DD-r2SCAN predicts that P on Si's site next to a vacancy of O in HfSiO4 (space group I41/amd) (in its lowest form at each charge) (remark: not checked against measurements) has a (+1/-1) CTL above the VBM of 6.68 eV, a d(E_T − E_V)/dp, +1/-1 level of 16 meV/GPa and a pressure coefficient of the (+1/-1) transition level relative to the conduction band, as depth below the CBM of 8 meV/GPa.
r2SCAN predicts that an O atom (bonded to 2 In and 2 Zn; to 1 In and 2 Zn without the defect; 3.10 Å from the defect) at an O vacancy holding one H (charge +1; as H on metal; the missing O was bonded to 1 In, 1 Ga and 2 Zn; nearest metals Zn at 1.9 Å, Ga at 1.9 Å, In at 2.2 Å, Zn at 2.4 Å and In at 3.4 Å) in amorphous In-Ga-Zn oxide (In:Ga:Zn = 1:1:2) (remark: such values missed their lab check; a learned potential made the glass) has a NQCC C_Q for ¹⁷O of -2.30 MHz and an asymmetry parameter of the nuclear quadrupole interaction of 0.53.
HSE06-D3(BJ)//r2SCAN+rVV10 gives the reaction B2H6(g) → BH3* + BH3(g) (dissociative adsorption; one BH3 stays on the Si atom) at the two atoms of one dimer (bare Si and bare As) on otherwise H-covered Si(001)-2×1 (2.36 nm² cell) (remark: not checked against measurements) an adsorption energy before reaction (negative if bound) of -0.27 eV and a reaction energy from separated reactants to separated products of 1.20 eV.
HSE06 predicts that an Al-on-N antisite (Al_N) in wurtzite AlN (space group P6_3mc) (most stable geometry for each charge state) (remark: not checked against measurements) has a (0/-1) CTL above the VBM of 4.05 eV, a d(E_T − E_V)/dp, 0/-1 level of 12 meV/GPa and a pressure coefficient of the (0/-1) transition level relative to the conduction band, as depth below the CBM of 31 meV/GPa.
LAK on r2SCAN geometries predicts that an O atom (bonded to 2 In and 1 Ga at 1.83 to 2.16 Å) in amorphous indium gallium zinc oxide with an atomic ratio of In:Ga:Zn = 4:1:1 (sample 3, generated by quenching, no defect introduced) (remark: such values missed their lab check; a learned potential made the glass) has a NQCC C_Q for ¹⁷O of 4.07 MHz.
ωB97M-V//ωB97X-D3(BJ) gives the gas-phase dissociative ionization e⁻ + CF3CF2CH3 → C2F5 + CH3⁺ + 2 e⁻ (parent molecule: 1,1,1,2,2-pentafluoropropane) a thermochemical reaction threshold ΔE(0 K) of 14.01 eV.
r2SCAN-D4//ωB97X-D3(BJ) gives the gas-phase dissociative electron attachment e⁻ + WPhCl5 → WPhCl4 + Cl⁻ (remark: not checked against measurements) a thermochemical reaction threshold ΔE(0 K) of -1.47 eV.
HISS predicts that a Ge dangling bond back-bonded to three Ge atoms near the nitrided GeO2/Ge(001) interface (0.9 Å on the germanium side of interface no. 2) (remark: one site in one model; shallow levels aren't counted) has a thermodynamically stable charge state with the Fermi level at the Ge valence band maximum of 0.00 e and a charge state of lowest formation energy at the Ge conduction band minimum of -1 e.
RPBE predicts that Co_5 cluster on TiN(111) with O at 100% of the next-layer N sites (no reaction with the surface) (remark: the same calculation in r2SCAN+rVV10 missed its lab check; an idealized termination) has an energy of the heaped or upright form less the flat-lying form of -0.37 eV.
PBE0-D3(BJ) on r2SCAN+rVV10 geometries gives the reaction Si-O + HF → Si-F + H-O of one molecule with one Si-O bond in amorphous carbon-doped silicon oxide (SiCOH) with a methyl/Si molar ratio of two thirds (represented by Si27C18O45H54) (attack on Si bonded to 4 O, cleaving one typical 1.61 Å bond to O that bridges 2 Si at 145°) (remark: the glass is a bond-switching model) a calculated gamma-point energy gap of the simulation cell before exposure to the molecule of 7.88 eV, a calculated band gap E_g of the simulation cell (Γ point, pre-reactive complex) of 7.93 eV and a calculated Γ-point band gap of the product supercell of 7.86 eV.
r2SCAN predicts that an H atom (neighbours Ga at 1.57 Å (which has 3 O), Zn at 1.93 Å (4 O); nearest O at 2.43 and 2.63 Å) at an O vacancy holding one H (charge 0; as H on metal; the missing O was bonded to 1 Ga and 3 Zn; nearest metals Zn at 1.7 Å, Ga at 1.8 Å, Zn at 2.0 Å, In at 3.2 Å and Ga at 3.5 Å) in amorphous indium gallium zinc oxide with an atomic ratio of In:Ga:Zn = 3:2:1 (remark: a learned potential made the glass; this form is never the stable one in HSE06) has a local s spin magnetization inside the PAW sphere of 0.001 electrons.
r2SCAN+rVV10 gives Mg-doped wurtzite ZnO with Mg on 16.7% of cation sites ((0001) film, +2% biaxial strain, one Zn40Mg8O48 SQS) a V per cation of 23.81 Å^3, a c/a of 1.535, a ū (cell-averaged internal parameter) of 0.3929 and a σ_in-plane, mean (+ tensile, − compressive) of 4.0 GPa.
r2SCAN+rVV10 gives t-phase (P42/nmc) Hf0.5Zr0.5O2 with La and Y dopants on 3.12% and 3.12% of the cation sites and compensating vacancies on 1.56% of the O sublattice (zero stress, one Hf15Zr15LaYO63 special quasirandom structure (SQS)) (remark: not checked against measurements; the tetragonal cell is distorted, and is tetragonal only on average) a short lattice constant of the pseudocubic cell of 5.106 Å, an intermediate-length cell edge in the pseudocubic setting of 5.106 Å and a max(a_pc, b_pc, c_pc) of 5.189 Å.
ωB97M-V//ωB97X-D3(BJ) predicts that gaseous NbO (name: niobium monoxide) has a contribution of niobium 5s atomic orbitals to the molecular orbital holding the excess electron in the relaxed anion of 85 %, a fraction of the relaxed anion's excess-electron orbital outside the occupied free-atom shells of 11 % and an rms radius of the anion orbital holding the extra electron after geometry relaxation of 2.5 Å.
r2SCAN predicts that the antipolar Pbca phase of ZrO2 with 6.25% Ge substitution on the cation sublattice (coherent with the (001) plane of the polar phase at -1% biaxial strain, in its own most stable orientation, one SQS supercell (Zr30Ge2O64)) (remark: not checked against measurements) has a relative energy (polar Pca2_1 film = 0) of 16.0 meV per formula unit.
r2SCAN predicts that substitutional N at the O site in amorphous InGaZnO4 quenched at 270 K/ps (O site, original bond lengths 1.82 Å (Ga), 2.13 Å (In), 2.18 Å (In), Fermi energy at the CBM, relative to ½N2 and ½O2) (remark: a learned potential made the glass; not checked against measurements, and a related check on crystals missed; a single hole may be bound too weakly; one site in one model) has a ΔE_f (charge 0) of 4.46 eV.
rev-vdW-DF2 gives the reaction Rh(CO)* → Rh* + CO* on Rh(111) (remark: this method puts whole depositions too far uphill) a reaction energy for separately adsorbed reactants and products of 0.14 eV.
PBEsol predicts that Cu3Au-type Zr3In (after r2SCAN structural relaxation) has a ρλ at constant λ of 15.0 ×10⁻¹⁶ Ω m².
RPBE//r2SCAN+rVV10 gives the etch step *CuBr + *Br → CuBr2(g) (the Cu is an adatom, and takes Br from the terrace) on Cu(111) with 1.1 Br per nm² on its terrace (0.88 nm² cell) (remark: not checked against measurements; a higher saddle may lie on the way) a reaction barrier of 0.08 eV and a reverse barrier from the adsorbed products of 0.22 eV.
ωB97M-V//ωB97X-D3(BJ) predicts that gaseous SF4Cl (name: chlorotetrafluorosulfur) has an energy change of the cation on relaxation from the neutral geometry of -1.64 eV and an energy change of the anion on relaxation from the neutral geometry of -1.23 eV.
rev-vdW-DF2//r2SCAN+rVV10 gives AlEt3 adsorbed on dried amorphous SiO2, with strained, exposed Si and 1.4 free OH per nm² (coverage 0.69 per nm², reacted: split into AlC4H10 (on O) and C2H5 (on Si), 1 Al-C bond opened) (remark: the same calculation in r2SCAN+rVV10 missed its lab check; one small patch, and a learned potential made the glass; counts from the monomer, though the vapour can be largely dimers; the surface is metastable, as it has a lower form; other products may be lower) a ΔE_ads, reactive, from the gas phase (exothermic < 0) of -3.66 eV.
r2SCAN+rVV10//rev-vdW-DF2 predicts that the reaction Co(acac)* + O* → Co(CH3C(O)CHC(CH2)O)* + OH* on Co(0001) (acac: acetylacetonate) (remark: the same calculation in rev-vdW-DF2 missed its lab check; the barrier may be too low, as DFT didn't follow the whole path) has an activation barrier with respect to the separately adsorbed reactants of 0.91 eV.
ωB97M-V//ωB97X-D3(BJ) predicts that the PF2 + O⁺ + 2e⁻ channel in the electron ionization of gas-phase POF2 (remark: not checked against measurements) has a thermochemical reaction threshold ΔE(0 K) of 18.83 eV.
ωB97M(2)//PBE0-D3(BJ) predicts that the gas-phase reaction Hf(NHEt)(NMe2)3 → Hf(NH2)(NMe2)3 + C2H4 (remark: not checked against measurements) has a ΔrH(298 K) of 68.5 kJ/mol.
ωB97M-V//ωB97X-D3(BJ) gives gaseous GeMe3(OSiMe3) (name: trimethyl(trimethylsiloxy)germane) (remark: not checked against measurements) an IP_vert of 9.51 eV and an AIE of 8.80 eV.
HSE06 gives a Li interstitial (Li_i) in tungsten oxide (WO3) (space group P2_1/c) a Li–O nearest-neighbour bond length for charge +1 of 2.14 Å and a Li–O nearest-neighbour bond length for charge 0 of 2.07 Å.
RPBE//r2SCAN+rVV10 gives the reaction Ru(chd)(CO)3 → Ru(chd)(CO)2* + CO (neutral ligand's displacement; chd = 1,3-cyclohexadiene) on hydroxylated monoclinic HfO2(-111) surface with terminal and bridging OH densities of 2.3 and 2.3 nm⁻², respectively (1.31 nm² supercell) (remark: not checked against measurements) an adsorption energy before reaction (negative if bound) of 0.51 eV, a reaction energy from separated reactants to separated products of 1.80 eV, a reaction energy ΔE, separated reactants → separated products, at the most favorable site found of 1.52 eV, a reaction energy ΔE, separated reactants → adsorbed products (before desorption) of 1.95 eV and a desorption energy of the gas-phase product of -0.15 eV.
LC-ωPBE-D3(BJ)/SMD//B3LYP-D4 gives the reaction of Si(OH)3(CH3) with HF in water to give SiF(OH)2(CH3) and H2O (1 molar in pure water, molecules treated as undissociated, explicit solvent omitted) (remark: checked against only a few measurements; the continuum hydrates HF too weakly) a reaction Gibbs energy Δ_rG at 25 °C of -38.6 kJ/mol.
r2SCAN gives interstitial Ga in MgO (space group Fm-3m) (in the lowest form on its migration path) (remark: a rival form or path lies close; not checked against measurements) an elastic dipole P at charge +3, Fermi level at the valence band maximum, with P_ij = P δ_ij (positive for expansion of the host) of 31.7 eV.
r2SCAN+rVV10 gives RuCpEt(CO)2 adsorbed on β-Si3N4(0001) with 6.0 F and 6.0 NH per nm² (not dissociated, surface concentration 0.67E14 cm-2) a deformation energy of the surface of 0.02 eV, a deformation energy of the adsorbate of 0.03 eV, an interaction term of the adsorption energy, with adsorbate and surface in their deformed geometries of -0.76 eV and an adsorption energy contribution from nonlocal vdW correlation of -0.46 eV.
B3LYP-D4/C-PCM with no outer waters gives [MoOF5(OH)]2- in aqueous media (pentagonal bipyramidal, S = 0) a shortest Mo–F bond distance of 1.975 Å, a maximum Mo–F bond length of 2.025 Å, a bond distance between molybdenum and the oxo oxygen of 1.695 Å and a Mo–O_OH distance of 1.988 Å.
PBE0-D3(BJ)//ωB97X-D3(BJ) gives the Be⁺ + S⁻ ion-pair channel in gas-phase electron–BeS collisions (remark: not checked against measurements) a thermochemical reaction threshold ΔE(0 K) of 10.29 eV.